Simulation summary

r2SCAN+rVV10 predicts that C16H14BN6Tl (space group P21) has a K0 of 13 GPa.
DFT (r2SCAN) predicts that Ru₃V₂Si₂ (space group R3m) has an imaginary part of the interband dielectric function at 0.5 eV of 0.04, an imaginary part of the interband dielectric function at 0.75 eV of 2.9, an imaginary part of the interband dielectric function at 1 eV of 6.0, an imaginary part of the interband dielectric function at 1.25 eV of 20, an imaginary part of the interband dielectric function at 1.5 eV of 28 and an imaginary part of the interband dielectric function at 2 eV of 39.
DFT (r2SCAN) gives Zr₅Hf (space group Cmmm) an average QTAIM atomic volume of Hf of 26.8 Å3 and an average QTAIM atomic volume of Zr of 22.4 Å3.
r2SCAN shifted to the HSE06 gap gives Ag₃PS₃ (space group R3c) a calculated absorption onset relative to the band gap of 0.69 eV, a photon energy hν at the 10 per micron onset of direct absorption of 3.10 eV, a coefficient of direct absorption for 589 nm light of 0.00 per μm and a photovoltaic efficiency limit of a 0.5 μm film from direct optical transitions of 5.8 %.
r2SCAN with spin–orbit coupling predicts that TlCs₂SbCl₆ (space group Fm3̄m) has a spin-orbit-induced spin splitting in the valence band of 0.00 meV, an α (VB spin splitting) of 0.00 eV Å, a split-off gap in the conduction band of 0.86 eV, a spin splitting of the conduction band of 0.00 meV and a conduction-band spin-splitting coefficient α of 0.00 eV Å.
DFT (r2SCAN) gives WLu₆O₁₂ (space group R3̄) a n(Lu 5d) per atom summed over filled states of 1.2, a centre of gravity of the occupied Lu 5d states with respect to the top of the valence band of -2.83 eV, a n(Lu 4f) per atom summed over filled states of 14, a centre of gravity of the occupied Lu 4f states with respect to the top of the valence band of -1.74 eV, a n(W 5d) per atom summed over filled states of 3.0 and a centre of gravity of the occupied W 5d states with respect to the top of the valence band of -4.85 eV.
DFT (r2SCAN) predicts that Y₆O₅F₈ (space group C222) has a distance between the nearest yttrium and fluorine atoms of 2.17 angstrom and a distance between the nearest yttrium and oxygen atoms of 2.23 angstrom.
DFT (r2SCAN) gives Sc₅Si₂Bi₂ (space group Cmce) a Vzz(Si) of 2.50 ×10²¹ V/m², an EFG asymmetry parameter η at the Si site of 0.41, a Vzz(Bi) of -8.39 ×10²¹ V/m², an EFG asymmetry parameter η at the Bi site of 0.87, a Bi NQCC (absolute value) of 85.7 MHz and a highest-frequency Bi NQR line of 13.4 MHz.
r2SCAN+rVV10 predicts that ordered Hf₀.₅Zr₀.₅Se₂ (space group C2/m) has a stiffness matrix element C11 of 32.5 GPa, a stiffness matrix element C12 of 9.1 GPa, a stiffness matrix element C13 of 12.5 GPa, a stiffness matrix element C22 of 119 GPa, a stiffness matrix element C23 of 24.6 GPa and a stiffness matrix element C33 of 112 GPa.
r2SCAN shifted to the HSE06 gap predicts that Th2O(PO4)2 (space group Cmce) has an index of refraction along a at a wavelength of 589 nm of 1.64, a refractive index for 589 nm light polarised parallel to the b-axis of 1.72 and a refractive index along the c axis at 589 nm of 1.69.
DFT (r2SCAN) gives YBO₃ (space group R3̄c) an ab-plane hole mass of 1.8 m_e and a mh* along c of 3.2 m_e.
DFT (r2SCAN) gives Na₂SrC₂O₆ (space group R3̄) a Vzz(Na) of -0.07 ×10²¹ V/m², an EFG asymmetry parameter η at the Na site of 0.00, a Na NQCC (absolute value) of 0.177 MHz, a highest-frequency Na NQR line of 0.088 MHz, a Vzz(Sr) of -8.26 ×10²¹ V/m² and an EFG asymmetry parameter η at the Sr site of 0.00.
DFT (r2SCAN) predicts that ScAgBaSe₂S (space group Cmcm) has an average QTAIM atomic volume of Ag of 19.0 Å3, an average QTAIM atomic volume of Ba of 26.3 Å3, an average QTAIM atomic volume of Sc of 11.2 Å3, an average QTAIM atomic volume of Se of 32.4 Å3 and an average QTAIM atomic volume of S of 25.7 Å3.
DFT (r2SCAN) predicts that Rh₂Co (space group Cm) has an average QTAIM atomic volume of Co of 10.6 Å3 and an average QTAIM atomic volume of Rh of 14.2 Å3.
DFT (r2SCAN) gives Nb₃GaBa₄O₁₂ (space group Im3̄m) an imaginary part of the interband dielectric function at 3 eV of 0.41 and an imaginary part of the interband dielectric function at 5 eV of 5.6.
DFT (r2SCAN) gives Sn₂PdRh (space group Pmc2₁) (remark: metallic, and in good metals electrons carry most of the heat) a Pugh ratio (K/G) of 2.87, a longitudinal speed of sound of 4.17 km s⁻¹, a sound velocity vT (shear mode) of 2.04 km s⁻¹, an average acoustic velocity of 2.29 km s⁻¹, a ΘD of 255 K and a minimum lattice contribution to the thermal conductivity of 0.64 W/mK.